Task: estimate the r2SCAN result for Zr2C (space group P-3m1).
Answer: mean net atomic charge of Zr from Bader analysis 1.12 e and mean net atomic charge of C from Bader analysis -2.23 e

Task: estimate the r2SCAN result for stannite copper iron tin sulfide.
Answer: mean net atomic charge of Cu from Bader analysis 0.55 e, mean net atomic charge of Fe from Bader analysis 1.05 e, mean net atomic charge of Sn from Bader analysis 1.48 e and mean net atomic charge of S from Bader analysis -0.91 e

Q: What does r2SCAN give for Sr2CaSi6 (space group P6/mmm)?
A: The mean net atomic charge of Sr from Bader analysis is 1.30 e, the mean net atomic charge of Ca from Bader analysis is 1.37 e and the mean net atomic charge of Si from Bader analysis is -0.66 e.

Task: estimate the r2SCAN result for PrPt (space group Pnma).
Answer: mean net atomic charge of Pr from Bader analysis 1.54 e and mean net atomic charge of Pt from Bader analysis -1.54 e